First-principles data

crystal	space group	method	result
C<sub>11</sub>H<sub>15</sub>ClN<sub>4</sub>O	P-1	r2SCAN+rVV10	average Bader volume of C 7.5 Å3; average Bader volume of H 6.1 Å3; average Bader volume of O 17.7 Å3; average Bader volume of N 15.5 Å3; average Bader volume of Cl 29.3 Å3
LaPd<sub>3</sub>Zn<sub>2</sub>	P6/mmm	r2SCAN	average Bader volume of La 22.2 Å3; average Bader volume of Pd 19.7 Å3; average Bader volume of Zn 13.3 Å3
Ag<sub>3</sub>Ga(PO<sub>4</sub>)<sub>2</sub>	C2/m	r2SCAN	average Bader volume of Ag 17.6 Å3; average Bader volume of Ga 6.7 Å3; average Bader volume of P 2.7 Å3; average Bader volume of O 12.5 Å3
NaLi3Ce2Se6	C2/m	r2SCAN	average Bader volume of Na 9.2 Å3; average Bader volume of Li 4.2 Å3; average Bader volume of Ce 19.5 Å3; average Bader volume of Se 37.6 Å3
Ni7Cu3	C2/m	r2SCAN	average Bader volume of Ni 10.8 Å3; average Bader volume of Cu 10.6 Å3
SrPd<sub>2</sub>Sn<sub>3</sub>	C2/m	r2SCAN	average Bader volume of Sr 19.9 Å3; average Bader volume of Pd 23.6 Å3; average Bader volume of Sn 24.7 Å3
K<sub>5</sub>Y<sub>2</sub>Si<sub>4</sub>O<sub>13</sub>F	P2<sub>1</sub>/m	r2SCAN	average Bader volume of K 18.9 Å3; average Bader volume of Y 12.6 Å3; average Bader volume of Si 2.8 Å3; average Bader volume of O 17.1 Å3; average Bader volume of F 15.3 Å3
Rh<sub>3</sub>H<sub>8</sub>	Pm-3m	r2SCAN	average Bader volume of Rh 14.3 Å3; average Bader volume of H 3.9 Å3
Ra<sub>2</sub>LuBiO<sub>6</sub>	Fm-3m	r2SCAN	average Bader volume of Ra 25.8 Å3; average Bader volume of Lu 11.4 Å3; average Bader volume of Bi 12.2 Å3; average Bader volume of O 14.1 Å3
FeZn<sub>3</sub>	P6<sub>3</sub>/mmc	r2SCAN	average Bader volume of Fe 12.8 Å3; average Bader volume of Zn 13.2 Å3
C<sub>14</sub>H<sub>12</sub>CdN<sub>8</sub>S<sub>2</sub>	C2/c	r2SCAN+rVV10	average Bader volume of Cd 15.3 Å3; average Bader volume of C 9.7 Å3; average Bader volume of N 15.6 Å3; average Bader volume of H 6.2 Å3; average Bader volume of S 29.6 Å3
ordered Hf<sub>0.5</sub>Zr<sub>0.5</sub>Pt	Amm2	r2SCAN	average Bader volume of Hf 13.3 Å3; average Bader volume of Zr 13.2 Å3; average Bader volume of Pt 24.5 Å3